{"compound": "V/N co-substituted polar orthorhombic HfO₂, V at 3.12% of the cation sublattice and N at 1.56% of the anion sublattice", "system": "stress-free, one quasi-random Hf31VO63N cell, single domain, axis 1 the long one and 3 along the polarization as counted from fluorite", "method": "LDA", "remark": "not checked against measurements", "d33 [pm/V]": -2.7, "d31 [pm/V]": -2.9, "d32 [pm/V]": -2.0, "d15 [pm/V]": -3.3, "d24 [pm/V]": 7.4, "thin-film piezoelectric coefficient d33,f along c, substrate-clamped [pm/V]": -4.30}
{"compound": "a-Si₃N₄ with 4.3 NH₂/nm² and 4.3 NH/nm²", "system": "reaction [C5HF6O2]* + Ru(tmm)(CO)3 → [C5HF6O2]Ru(tmm)(CO)2* + CO (Ru(tmm)(CO)3 = tricarbonyl(trimethylenemethane)ruthenium) at a full inhibitor layer of hexafluoroacetylacetone (enol) (bound by Hhfac + NH2* → C5HO2F6* + NH3; 1.7 per nm²), 1.16 nm² cell, gas at 10 Pa", "method": "transition-state theory on optB88-vdW//r²SCAN+rVV10", "remark": "not checked against measurements; its edge-sharing tetrahedra may be unusually reactive; one patch of a glass that a learned potential made; the slab has a lower form; with estimated vibrations", "common logarithm of the net per-site reaction rate in s⁻¹ at 150 °C, competition from other reactions ignored": -17.2, "common logarithm of the net per-site reaction rate in s⁻¹ at 250 °C, competition from other reactions ignored": -13.9, "common logarithm of the net per-site reaction rate in s⁻¹ at 350 °C, competition from other reactions ignored": -11.7}
{"compound": "CuAl₂", "space_group": "I4/mcm", "system": "pair of N atoms occupying interstitial sites, θ phase structure, 96-site supercell, 4.94 Å apart, sharing no host neighbours, each N beside 4 Al", "method": "r2SCAN", "remark": "leaves out electrons at density maxima between the atoms", "Bader charge on N (lower of 2 distinct values) [e]": -2.42, "Bader charge on N (higher of 2 distinct values) [e]": -2.41}
{"compound": "H-terminated Si(110) surface, one H atop each top Si atom, after Cl substitution of 9.6 H nm⁻²", "system": "removal of one surface atom as SiCl4(g), 1.25 nm² cell", "method": "RPBE//r²SCAN+rVV10", "remark": "not checked against measurements; an upper bound", "minimum removal energy over the sites sampled, any ligands coming from the surface [eV]": 0.50}
{"compound": "adsorbed SiF₄ on the Si₀.₅Ge₀.₅(100)-2×1 surface with singly Cl-terminated dimers (one Cl per dimer atom)", "system": "coverage 0.82 per nm², intact", "method": "r²SCAN+rVV10", "remark": "one random arrangement of the alloy", "surface deformation energy [eV]": 0.00, "adsorbate distortion energy [eV]": 0.00, "adsorbate-surface interaction energy relative to the deformed fragments [eV]": -0.19, "non-local van der Waals contribution to the adsorption energy [eV]": -0.13, "ΔZPVE upon adsorption [eV]": 0.01, "harmonic wavenumber of the highest-frequency adsorbate mode [1/cm]": 1023}
{"compound": "monoclinic HfO2", "space_group": "P21/c", "system": "interstitial H, charge -1, C1 symmetry, local vibrational mode: the highest of 3", "method": "r2SCAN", "H→D isotope shift of the defect's harmonic vibrational frequency [1/cm]": -436.7, "harmonic isotopic frequency ratio ω_H/ω_D (D substituted for the H atom of the defect)": 1.397}
{"compound": "an isolated pair of neutral Y and Sb atoms", "system": "lowest electronic state found, relative to the separate atoms", "method": "scalar-relativistic MP2", "remark": "not checked against measurements; less sure, as one determinant describes the pair poorly", "interatomic potential at 1.6 Å [eV]": 24.13}
{"compound": "a-Al₂O₃ with a surface OH coverage of 7.2 per nm²", "system": "reaction GaCl3 → GaCl2* + Cl*, 1.11 nm² cell, gas at 10 Pa", "method": "transition-state theory on r²SCAN+rVV10", "remark": "this method missed its lab check on sticking probabilities; a higher saddle may lie on the way; includes a surface proton's move; one patch of a glass that a learned potential made; other bonds change too; the product can fall back, so it assumes a further step that takes 1 s; the slab has a lower form", "common logarithm of the net per-site reaction rate in s⁻¹ at 150 °C, competition from other reactions ignored": -4.6, "common logarithm of the net per-site reaction rate in s⁻¹ at 250 °C, competition from other reactions ignored": -3.8, "common logarithm of the net per-site reaction rate in s⁻¹ at 350 °C, competition from other reactions ignored": -3.3, "common logarithm of the net per-site reaction rate in s⁻¹ at 450 °C, competition from other reactions ignored": -2.9}
{"compound": "formation of SiH₃* and iPr-amd* from SiH₃N(C(CH₃)(NCH(CH₃)₂))(CH(CH₃)₂)* on the CoSi(100) surface terminated by Co and Si atoms", "system": "iPr-amd: N,N'-diisopropylacetamidinate", "method": "optB88-vdW//rev-vdW-DF2", "remark": "not checked against measurements", "reaction energy at infinite separation of the adsorbed species [eV]": -0.43}
{"compound": "polar o-phase (Pca21) Hf₀.₅Zr₀.₅O₂ (111) film with 5 layers of metal ions and vacuum on both sides", "system": "polar axis c, Hf and Zr in alternate planes, with 1 × (NH2⁻ added on the positive face and H⁺ added on the negative face) per 45 Å² cell", "method": "r²SCAN+rVV10", "remark": "not checked against measurements", "normalised mid-film polar displacement δ/δ_bulk along the bulk displacement direction [%]": 104, "magnitude of the lateral cation–anion polar displacement at the film's mid-thickness [angstrom]": 0.241, "cation off-centring towards the positive face, measured relative to the anions at the film centre [angstrom]": 0.177}
{"compound": "the aqueous cleavage of the Si-N bond of Si(NH2)3-NHSiH3 (a cluster model of silicon nitride) by water (helped by H2SO4)", "system": "3 further explicit waters, etchant at 1 mol/L, its parts already together, associative path", "method": "ωB97M-V/SMD//B3LYP-D4", "remark": "this method missed its lab check; the vibrations don't confirm a saddle", "electronic energy of the sixth transition state relative to the separated reactants (H transfer) [kJ/mol]": -164.7}
{"compound": "clean Si(001)-2×1, with its top layer of Ge", "system": "reaction Sn (second layer) + Ge (top layer) → Sn (top layer) + Ge (second layer) (direct exchange between the top two layers; the two bonded atoms swap places directly, with no adatom or vacancy to help), 2.36 nm² cell", "method": "rev-vdW-DF2//r²SCAN+rVV10", "remark": "not checked against measurements; a bare dimer is flat rather than buckled in some state; its electronic state is in doubt", "ΔE‡ [eV]": 0.90, "backward reaction barrier [eV]": 1.14, "overall activation energy, largest rise from any state to a later one [eV]": 0.99}
{"compound": "paired Y_Hf and V_O at the 180° DW on (100) in o-HfO₂ (Pca2_1)", "system": "with the tetragonal pattern reversed and the polar layers in register, charge +1, defect at (0, 0, 0) and (0.25, -0.25, 0.25) of the non-polar parent's cell, 3-fold O site, one defect per 51 Å² of wall", "method": "LDA on r²SCAN+rVV10 geometries", "remark": "not checked against measurements; the defect changes its form as the wall passes; uncorrected for its images' field, which can attract the wall", "absolute energy difference between the two domains [eV]": 0.015}
{"compound": "an isolated pair of neutral Si and Tc atoms", "system": "lowest electronic state found, positive if the Tc end is positive", "method": "scalar-relativistic r²SCAN", "dipole moment at a separation of 0.5 Å [D]": 1.03, "dipole moment at a separation of 0.6 Å [D]": 0.94, "dipole moment at a separation of 0.7 Å [D]": 2.78, "dipole moment at a separation of 0.8 Å [D]": 2.11, "dipole moment at a separation of 0.9 Å [D]": 0.32, "dipole moment at a separation of 1 Å [D]": 1.52}
{"compound": "C interstitial at the coincidence-lattice interface between Si-terminated CoSi₂(111) and Ti(0001)", "system": "one solute atom per 0.86 nm², matched at 7:12 surface cells, rotated by 10.9°, Ti strained by -2.2% and -2.2%", "method": "r2SCAN", "remark": "this method missed its lab check; an idealized interface, with no sites tried inside the Ti; the partner has distorted; the fracture surfaces are metastable; the host has moments that may be an artifact; the interface was relaxed in a higher electronic state; the conductor would break within itself first", "Rice-Wang embrittlement energy per solute atom, signed negative for embrittlers and positive for cohesion enhancers, solute ending up on the Ti fracture surface [eV]": 0.52, "change in work of separation per area for cleavage that leaves the solute on titanium [J/m^2]": 0.10}
{"compound": "ion-pair production in the gas phase (e + Mo(CO)₃(PF₃) → Mo(CO)₃⁺ + PF₃⁻ + e)", "method": "r²SCAN-D4//ωB97X-D3(BJ)", "remark": "not checked against measurements", "minimum energy thermochemically required for the reaction at 0 K [eV]": 9.85}
{"compound": "AlN(101̄0) passivated with one NH₂ group on every outermost Al and one H atom on every outermost N", "system": "band of the bend of NH bonded to three Al (the highest in wavenumber of 3 such; one mode per cell) at the reacting site after the step N-H* + HfCl4 → N-HfCl3* + HCl, 0.9 nm² cell", "method": "PBEsol", "remark": "not checked against measurements; the product may have lower forms", "IR intensity per cell with the field normal to the surface [km/mol]": 0.3}
{"compound": "clean Ru(0001) surface", "system": "tetrakis(dimethylamido)zirconium adsorbed, 1.01 nm² cell", "method": "r²SCAN+rVV10", "remark": "crowded by its periodic images", "closest approach of the molecule's Zr to any surface Ru atom [angstrom]": 2.85, "closest approach of the molecule's N to any surface Ru atom [angstrom]": 2.22, "largest Zr-N bond stretch on adsorption [%]": 5, "Bader charge of the adsorbate [e]": -0.02}
{"compound": "amorphous In-Ga-Zn oxide (In:Ga:Zn = 4:1:1)", "system": "In atom (bonded to 6 O at 2.06 to 2.39 Å), defect-free, quenched sample 2", "method": "r²SCAN with semicore states", "remark": "such values missed their lab check, which had only other elements; a learned potential made the glass", "¹¹⁵In NQCC (C_Q) [MHz]": -191}
{"compound": "bare Mo(110)", "system": "MoCl5 adsorbed on a full inhibitor layer of acetic acid (bound by AcOH → C2H3O* + O* + ½ H2; 3.9 per nm²), 1.54 nm² cell", "method": "r²SCAN+rVV10", "remark": "not checked against measurements", "energy change on adsorption of the intact molecule (negative if bound) [eV]": -2.48}
{"compound": "amorphous InGaZnO4 of low density (5.53 g/cm³)", "system": "Ga atom (bonded to 5 O; 2.61 Å from the defect) at interstitial H (charge +1; as a hydroxyl; nearest metals Zn at 2.4 Å, Ga at 2.6 Å, Ga at 2.6 Å, In at 3.1 Å and Zn at 3.2 Å)", "method": "LAK on r²SCAN geometries", "remark": "such values missed their lab check; a learned potential made the glass", "⁷¹Ga quadrupole coupling constant (C_Q) [MHz]": 17.2}
{"compound": "hydroxyl-covered hexagonal La₂O₃(0001) bearing 10.0 OH groups per square nanometer", "system": "surface O atom (bonded to 5 La; 3.2 Å below the surface's top heavy atom; one of 4 alike)", "method": "PBEsol ΔSCF on r²SCAN+rVV10 geometries", "remark": "its lab check passed, but had no case like this; one of several forms of this termination; the surface is metastable, as it has a lower form; the substrate's O line converged slowly; a little less sure, as it converged slowly", "O 1s BE shift from the substrate signal [eV]": -0.18}
{"compound": "the gas-phase dissociation HfCl(OMe)2 → HfCl(OMe) + OCH3", "method": "ωB97M-V//ωB97X-D3(BJ)", "remark": "not checked against measurements; the spin-orbit correction may lower a closed shell slightly too much", "D_0 [eV]": 4.89}
{"compound": "antiparallel bilayer of WS2 on MoS2 midway between AbA BaB and AbA CbC stacking", "system": "sites lettered from the bottom, anions in capitals, strained to a common lattice, doped by two symmetric gates, carriers at 300 K, atoms held fixed", "method": "rev-vdW-DF2 with spin-orbit coupling", "remark": "not checked against measurements", "electronic free energy relative to AbA BaB stacking with 3×10¹³ electrons per cm² [meV per unit cell]": 21.99}
{"compound": "Ga-substituted Si₃Ge (P-4m2, 3.12% of Ge atoms replaced, dopant density 3.8×10²⁰ cm⁻³)", "system": "ordered alloy, periodic array of neutral dopants, at the undoped r2SCAN lattice, no spin-orbit coupling", "method": "TASK on r²SCAN geometries", "remark": "not checked against measurements", "carrier group velocity at the Fermi surface divided by that of the pristine host band, corrected for the array's zone folding": 0.98, "Bloch character of the unfolded band at the Fermi energy [%]": 93, "Ga character of the band at the Fermi surface [%]": 3.5, "site-projected band weight at the Fermi surface (replaced atom, before doping) [%]": 1.1}
{"compound": "GaN", "system": "Cr on the Ga site, charge +1, 2 unpaired electrons, no free-carrier scattering, 1e20 defects/cm³", "method": "PBEsol (partly with r²SCAN force constants) + T-matrix and Boltzmann transport", "remark": "the same calculation in r2SCAN missed its lab check on dopants that give free carriers; leaves out scattering by the defect's spin or reorientation; the change in the bonds probably reaches beyond the atoms calculated; from a small supercell, whose images affect the defect strongly", "average phonon-defect relaxation rate 1/τ at 1 THz, mass mismatch only [ns⁻¹]": 0.0031, "average phonon-defect relaxation rate 1/τ at 1.5 THz, mass mismatch only [ns⁻¹]": 0.016, "average phonon-defect relaxation rate 1/τ at 2 THz, mass mismatch only [ns⁻¹]": 0.053, "average phonon-defect relaxation rate 1/τ at 3 THz, mass mismatch only [ns⁻¹]": 0.31, "average phonon-defect relaxation rate 1/τ at 4 THz, mass mismatch only [ns⁻¹]": 1.5, "average phonon-defect relaxation rate 1/τ at 6 THz, mass mismatch only [ns⁻¹]": 10}
{"compound": "Pd₂Si", "space_group": "P6̄2m", "system": "free-standing [21̄1̄0] NW (diameter 0.47 nm), 8 atoms per repeat, as Pd5Si3", "method": "RPBE on rescaled r²SCAN geometries", "remark": "partly reconstructed from the ideal cut; functionals differ widely on its moments", "density of states at the Fermi level [states/(eV atom)]": 0.649}
{"compound": "α-cristobalite SiO2(101) with 4.9 single silanols per nm²", "system": "band of the O-H stretch of hydrogen-bonded OH bonded to Si (the lower in wavenumber of 2 such; one mode per cell) at the reacting site after the step O-H* + Hf(OMe)4 → O-Hf(OMe)3* + MeOH, 1.6 nm² cell", "method": "PBEsol", "remark": "not checked against measurements; the product may have lower forms", "IR intensity per cell with the field normal to the surface [km/mol]": 230}
{"compound": "HfSb", "space_group": "Cmcm", "system": "r2SCAN structure, axes a < b < c", "method": "HSE06", "ballistic-limit conductance per cross-sectional area, current crossing the (001) plane [×10¹⁵ S/m²]": 0.271, "ballistic-limit conductance per cross-sectional area, current crossing the (100) plane [×10¹⁵ S/m²]": 0.282, "ballistic-limit conductance per cross-sectional area, current crossing the (010) plane [×10¹⁵ S/m²]": 0.240, "ballistic-limit conductance per cross-sectional area, current crossing the (110) plane [×10¹⁵ S/m²]": 0.274, "ballistic-limit conductance per cross-sectional area, current crossing the (101) plane [×10¹⁵ S/m²]": 0.279, "ballistic-limit conductance per cross-sectional area, current crossing the (011) plane [×10¹⁵ S/m²]": 0.260}
{"compound": "bulk ZnF₂ crystal", "space_group": "P42/mnm", "system": "etch reaction ZnF2(s) + 2 HCl(g) → ZnCl2(g) + 2 HF(g)", "method": "r²SCAN+rVV10", "overall reaction energy per atom removed [eV]": 1.54}
{"compound": "reaction of Al(CH₃CH(CH₂)CH₃)2* with RuCl₂(CO)₃* to form Al(CH₃CH(CH₂)CH₃)2Cl* and RuCl(CO)₃* on Al-terminated RuAl(100)", "method": "optB88-vdW//rev-vdW-DF2", "remark": "the same calculation in rev-vdW-DF2 missed its lab check", "activation barrier from reactants adsorbed at infinite separation [eV]": 0.58}
{"compound": "B₄C", "space_group": "Cm", "system": "interstitial As, with the pure elements as reservoirs", "method": "r²SCAN with HSE06 band edges", "remark": "a lower state may be missing; the guest may have taken a host atom's site; not checked against measurements", "ΔH_f (E_F = E_VBM + E_g/2) [eV]": 8.49, "defect charge state q (E_F at midgap) [e]": 1}